amorphous SiO<sub>2</sub> with a surface F coverage of 4.1 nm⁻², etch step (*O)SiF3 + HCl(g) → *OH + SiClF3(g) (HCl breaking the last Si-O back bond; once the site has reacted with 2 HF), four-coordinate Si site, Si-F = 1.56/1.57/1.57 Å and Si-O = 1.60 Å in the initial state, 1.60 Å bond dissociates, 1.45 nm² periodic cell
functional: transition-state theory on HSE06-D3(BJ)//r2SCAN+rVV10
remark: r2SCAN+rVV10 missed its lab check on barriers; one patch of a glass that a learned potential made; one site of one small amorphous model; the surface is metastable, as it has a lower form
log10(r/s⁻¹) for barrier crossing per vacant site from the gas at 1 Torr and 25 °C: -18.9
log10(r/s⁻¹) for barrier crossing per vacant site from the gas at 1 Torr and 250 °C: -10.0
log10(r/s⁻¹) for barrier crossing per vacant site from the gas at 1 Torr and 600 °C: -5.1
log10 k (k in s⁻¹, reaction from the adsorbed state, 25 °C): -12.0
log10 k (k in s⁻¹, reaction from the adsorbed state, 250 °C): -1.8